We ran LDA on Ba2SeTe in R-3m (on the lattice of Pb2SeTe) and found that its calculated band gap is 0.7 eV.

We ran HSE06 on Pb3SnS4 in Amm2 (+1.6% biaxial strain in the (001) plane, other dimensions held) and found that its calculated band gap is 1.5 eV.

We ran HSE06 on In₆WO₁₂ in R3̄ (-2.4% uniaxial strain parallel to [0001]) and found that its calculated band gap is 3.8 eV.

When NiRh₃Al₈ in Pm3̄m is calculated with PBEsol+DMFT, the calculated band gap is 0.0 eV.

When orthorhombic LaInO3 in Pnma is calculated with PBEsol0, the calculated band gap is 5.0 eV.

We ran LDA on Hf₄TiS₆Se₄ in P3m1 (-0.5% uniaxial strain parallel to [11̄00]) (remark: doubtful: the gap is so narrow that the bands may be crossed or inverted) and found that its calculated band gap is 0.1 eV.

When NaYSeTe in R3m (same cell size and shape as NaBiSeTe) is calculated with WC, the calculated band gap is 1.3 eV.

When CsRbGeBr₄ in I4mm is calculated with GW (G₀W₀@r2SCAN), the calculated band gap is 2.3 eV.